Calculations on a V_Zr center in ZrAl (Cmcm) with r²SCAN + transition-state theory with r²SCAN vibrations (remark: this method missed its lab check on diffusion in compounds; its lowest form is Al vacancy plus Al on Zr's site; uses lower magnetic states in which it wasn't relaxed) yield a log10 of the defect's own diffusion coefficient in cm²/s at 300 °C (along a) of -17.3.

Calculations on antipolar orthorhombic Pbca Hf0.5Zr0.5O2 with a silicon cation fraction of 6.25% (Hf15Zr15Si2O64 SQS supercell, one configuration, matched to the polar phase's (001) plane at 0% biaxial strain, own lowest-energy orientation) with r2SCAN (remark: not checked against measurements; the monoclinic phase is strongly distorted) yield an energy relative to the monoclinic film of 72.1 meV per formula unit.

With r²SCAN+rVV10//rev-vdW-DF2, we obtain for AlI4(ads) on Al-terminated CuAl2(001), θ phase (remark: the same calculation in rev-vdW-DF2 missed its lab check; an adsorbate has partly split; some starts fell apart, so it may be short-lived) a formation energy (against Al(s), HI(g) and H2(g)) of -6.54 eV.

With r²SCAN+rVV10, we obtain for MeOH adsorbed on β-Si3N4(0001) with 6.0 OH and 6.0 NH per nm² (adsorbed without dissociation, 0.67/nm²) (remark: not checked against measurements; the surface is metastable, as it has a lower form) an adsorption energy (negative if bound) of -0.71 eV.

Calculations on a perovskite-type SrTiO3/LaAlO3 superlattice with (111) interfaces (3/1 periodicity in cation planes, stress-free cell, space group P1, pseudocubic frame with a ≤ b ≤ c) with PBEsol on r²SCAN+rVV10 geometries (remark: not checked against measurements) yield a mean Born effective charge of Sr along a of 2.55 e, a mean Born effective charge of Sr along b of 2.56 e, a mean Born effective charge of Sr along c of 2.59 e, a mean Born effective charge of La along a of 4.33 e, a mean Born effective charge of La along b of 4.37 e and a mean Born effective charge of La along c of 4.41 e.

Calculations on gaseous RhS2 (name: rhodium disulfide) with CCSD(T)//ωB97X-D3(BJ) (remark: not checked against measurements; a ground state's spin is unsure; a species has a lower, rearranged form) yield an adiabatic ionization energy (the cation is rearranged) of 7.33 eV and a vertical electron affinity of 2.71 eV.

Calculations on dissociative electron capture by gaseous IrI(CO)3 to give Ir(CO)3⁻ and atomic iodine with B2GP-PLYP-D3(BJ)//ωB97X-D3(BJ) (remark: not checked against measurements) yield a thermochemical threshold energy at 0 K of 0.31 eV.

Calculations on CaPdSn (Pnma) (r2SCAN-optimized geometry with lattice parameters b < a < c) with HSE06 + Boltzmann transport with a constant mean free path (remark: not checked against measurements) yield a transverse orbital magnetoresistance Δρ/ρ (averaged over three axes, with field times mean free path at 100 T nm) of 1.6 %, a transverse orbital magnetoresistance Δρ/ρ (averaged over three axes, with field times mean free path at 1000 T nm) of 36 %, a longitudinal orbital magnetoresistance Δρ/ρ (averaged over three axes, with field times mean free path at 100 T nm) of 0.63 % and a longitudinal orbital magnetoresistance Δρ/ρ (averaged over three axes, with field times mean free path at 1000 T nm) of 13 %.

Calculations on the gas-phase ligand-exchange reaction RhCl3 + Zn(C2H5)2 → Rh(C2H5)Cl2 + Zn(C2H5)Cl with transition-state theory with Eckart tunneling on r²SCAN-D4//ωB97X-D3(BJ) (remark: not checked against measurements; a ground state's spin is unsure; overstated, as the saddle lies below the reactants; the pair may be trapped as a complex) yield a log10 of the rate constant in cm³ molecule⁻¹ s⁻¹ (100 °C, high-pressure limit) of -10.2, a log10 of the rate constant in cm³ molecule⁻¹ s⁻¹ (200 °C, high-pressure limit) of -11.1, a log10 of the rate constant in cm³ molecule⁻¹ s⁻¹ (300 °C, high-pressure limit) of -11.7 and a log10 of the rate constant in cm³ molecule⁻¹ s⁻¹ (400 °C, high-pressure limit) of -12.2.

With r²SCAN with HSE06 band edges + a polaron self-interaction correction, we obtain for Na on B's site in Al7BN8 (Cm) (an ordered alloy) (remark: the host's gap may be too narrow) a transition level above valence band (-1/-2) of 1.72 eV and a transition level below conduction band (-1/-2) of 3.37 eV.

Calculations on an individual Cu adatom on Cu(100) with a 25% monolayer coverage of Cl with r²SCAN+rVV10 (remark: this method missed its lab check on metal adatoms; the added element's arrangement is assumed) yield an adsorption energy from the free atom (negative if bound) of -3.355 eV.

Calculations on one Mg atom on free-standing pristine monolayer 1H-MoSe2 with rev-vdW-DF2 on r²SCAN+rVV10 geometries (remark: the same calculation in r2SCAN+rVV10 missed its lab check) yield a binding energy (at its deepest site, against the free atom, positive if bound) of 0.35 eV.